DFT results

r2SCAN+rVV10 gives Y4C2Se (R-3m) an energy of exfoliation of 105.3 meV/Å², an energy per atom required to isolate a layer from the bulk of 178 meV/atom, an exfoliation energy for a more favorable stacking order of 114.5 meV/Å², a density of states D(E_F) of the free-standing layer of 0.67 per eV per atom and a work function of the layer of 3.72 eV. r2SCAN+rVV10 gives the (20-1) facet of Sn2TeSe6 (C2/m) (terminated by 3 Se over Sn2Te) a calculated surface bandgap E_g of 0.30 eV. PBE0 predicts that the (Sn_Ga + Be_Ga) complex in monoclinic gallium oxide has a binding energy for (Be_Ga–Sn_Ga)^{•} formed from Be_Ga^{×} + Sn_Ga^{•} (> 0 is attractive) of 0.13 eV and a binding energy for (Be_Ga–Sn_Ga)^{×} formed from Be_Ga′ + Sn_Ga^{•} (> 0 is attractive) of 0.51 eV. HSE06 gives the (Na_i + Hf_Si) complex in alpha-quartz silica (remark: the host may rearrange around Hf_Si–Na_i(-1); shallow levels aren't counted) a lowest charge at which the defect is stable of -1 e. r²SCAN predicts that the (011) facet of ZnSO4·H2O (C2/c) (terminated by O over 2 O) has a surface energy of 0.41 J m-2. r2SCAN with HSE06 band edges gives the H_i defect in Bi2ZnZrO6 (R3) (under the most favorable growth conditions for the defect) a formation energy with the Fermi level at midgap of 0.56 eV. r²SCAN gives the (10-10) surface of NaNd3GeS7 (P63) (ending in S over S and Nd, from the bulk band edges) (remark: 4f levels left out) an IP of 6.08 eV. r2SCAN+U gives the (100) facet of Ti2VO5 (C2/c) (terminated by a half-occupied layer of VO over O) a mean of the two principal surface stresses (tension positive) of 1.3 N/m.